Calculations on ordered In₀.₈₇₅Ga₀.₁₂₅Te₀.₅Se₀.₅ (Pm, No. 6) (+2% axial strain in the [100] direction) with r2SCAN+D3(BJ) yield a lattice constant a of 7.310 Å, a unit-cell parameter b of 4.122 Å, a c lattice constant of 17.21 Å, a calculated density of 5.443 g/cm3, an average distance from each atom to its closest neighbor of 2.690 Å and a smallest first-neighbour distance of gallium of 2.526 Å.

Calculations on Pb₂Cd₂SnTe₅ (R3m, No. 160) with DFT (r2SCAN) yield a lattice constant a of 4.469 Å, a c lattice constant of 54.70 Å, a calculated density of 7.351 g/cm3, an average distance from each atom to its closest neighbor of 3.141 Å, a smallest first-neighbour distance of lead of 3.232 Å and a distance from Pb to its farthest first-shell neighbor of 3.244 Å.

With DFT-PBEsol, we obtain for Li₂Cd₂NAs (R3m, No. 160) a lattice constant a of 4.133 Å, a c lattice constant of 19.77 Å, a calculated density of 5.580 g/cm3, an average distance from each atom to its closest neighbor of 2.336 Å, a smallest first-neighbour distance of nitrogen of 2.090 Å and a distance from N to its farthest first-shell neighbor of 2.485 Å.

Calculations on ordered HgSe₀.₄Te₀.₆ (C2, No. 5) with DFT-PBE yield a lattice constant a of 14.53 Å, a unit-cell parameter b of 6.513 Å, a c lattice constant of 10.27 Å, a calculated density of 7.455 g/cm3, an average distance from each atom to its closest neighbor of 2.769 Å and a conventional unit-cell parameter β of 135.0 degrees.